First-principles data

bcc Fe, Ni on a lattice site (Ni<sub>Fe</sub>), 1/32 substitution
functional: DFT-PBEsol
substitution energy E<sub>sub</sub>: 0.33 eV

tungsten rhenium oxide (W<sub>2</sub>ReO<sub>9</sub>) in Cmmm, #65, Cl replacing O (Cl<sub>O</sub>) (site 1 of 4), 1/18 substitution
functional: DFT-PBEsol
substitution energy E<sub>sub</sub>: 1.43 eV

lithium chloride (LiCl) in Immm, #71, Se replacing Cl (Se<sub>Cl</sub>), biaxial ε<sub>∥</sub> = +1.5% on (110), doping level 1/27
functional: PBEsol+D3(BJ)
substitution energy E<sub>sub</sub>: 3.60 eV

SnSi<sub>3</sub>C<sub>2</sub>Ge<sub>2</sub> in P3m1, #156, In replacing Sn (In<sub>Sn</sub>), 1/4 substitution
functional: PBE+D3
remark: doubtful: it includes the strain energy of another functional's geometry
substitution energy E<sub>sub</sub>: -0.46 eV

HfTaSe<sub>3</sub>Te in Pm, #6, Cl replacing Se (Cl<sub>Se</sub>) (site 4 of 6), 1/12 substitution
functional: PBE+D3(BJ)
substitution energy E<sub>sub</sub>: -0.22 eV

indium aluminum sulfide (InAlS<sub>3</sub>) in R-3, #148, Sn replacing Al (Sn<sub>Al</sub>), 1/6 substitution
functional: PBE+D3(BJ)
remark: doubtful: it includes the strain energy of another functional's geometry
substitution energy E<sub>sub</sub>: 2.43 eV

Al<sub>2</sub>AsSb in P3m1, #156, P replacing As (P<sub>As</sub>), 1/9 substitution
functional: LAK
remark: doubtful: it includes the strain energy of another functional's geometry
substitution energy E<sub>sub</sub>: -0.11 eV

gallium aluminum phosphide (GaAl<sub>4</sub>P<sub>5</sub>) in Cm, #8, In replacing Al (In<sub>Al</sub>) (site 1 of 4), 1/12 substitution
functional: DFT-PBE
substitution energy E<sub>sub</sub>: 0.90 eV

hexagonal LiO, P replacing O (P<sub>O</sub>), 1/16 substitution
functional: WC
remark: doubtful: it includes the strain energy of another functional's geometry
substitution energy E<sub>sub</sub>: 3.37 eV

Ge<sub>3</sub>Si<sub>2</sub>C in P3m1, #156, Ga replacing Si (Ga<sub>Si</sub>) (next to 4 Ge), 1/8 substitution
functional: rVV10
remark: doubtful: it includes the strain energy of another functional's geometry
substitution energy E<sub>sub</sub>: 0.14 eV

magnesium mercury sulfide (MgHgS<sub>2</sub>) in R3m, #160, Tl replacing Hg (Tl<sub>Hg</sub>), +1.5% (0001) biaxial strain ({111} of the parent cubic lattice), 1 out of 7 replaced
functional: DFT-PBEsol
substitution energy E<sub>sub</sub>: 0.53 eV

MgTaReZn intermetallic in F-43m, #216, Cr replacing Re (Cr<sub>Re</sub>), 1/8 substitution
functional: DFT-PBEsol
substitution energy E<sub>sub</sub>: 1.11 eV

indium phosphide (InP) in Imm2, #44, Sn replacing P (Sn<sub>P</sub>), biaxial ε<sub>∥</sub> = -1.2% on (110), doping level 1/16
functional: PET-OMAD-S (machine-learned potential)
substitution energy E<sub>sub</sub>: 1.57 eV

NbMo<sub>3</sub>C<sub>2</sub>N<sub>2</sub> in P3m1, #156, O replacing N (O<sub>N</sub>) (next to 3 Mo and 3 Nb), biaxial ε<sub>∥</sub> = +1.2% on (0001), doping level 1/8
functional: DFT-r2SCAN
substitution energy E<sub>sub</sub>: -1.00 eV

potarite (PdHg) in P4/mmm, #123, Ga replacing Hg (Ga<sub>Hg</sub>), 1/16 substitution
functional: DFT-PBE
remark: doubtful
substitution energy E<sub>sub</sub>: -0.63 eV

Sn<sub>3</sub>GeO<sub>8</sub> in Cmmm, #65, Nb replacing Sn (Nb<sub>Sn</sub>) (site 1 of 2), 1/6 substitution
functional: PET-OMat-S (machine-learned potential)
substitution energy E<sub>sub</sub>: -2.36 eV